DFT results

| compound | theory | remark | common logarithm of an upper bound on the second-order rate coefficient in cm³ molecule⁻¹ s⁻¹ at 100 °C in the infinite-pressure limit | common logarithm of an upper bound on the second-order rate coefficient in cm³ molecule⁻¹ s⁻¹ at 200 °C in the infinite-pressure limit | common logarithm of an upper bound on the second-order rate coefficient in cm³ molecule⁻¹ s⁻¹ at 300 °C in the infinite-pressure limit | common logarithm of an upper bound on the second-order rate coefficient in cm³ molecule⁻¹ s⁻¹ at 400 °C in the infinite-pressure limit |
|---|---|---|---|---|---|---|
| homogeneous gas reaction in which NbI₅ and BH₃ swap ligands to yield NbHI₄ and BH₂I | collision-limit rate theory on ωB97M-V//ωB97X-D3(BJ) | not checked against measurements; no saddle was found, and the real rate may be far lower; one step's saddle wasn't found in DFT | -9.2 | -9.2 | -9.1 | -9.1 |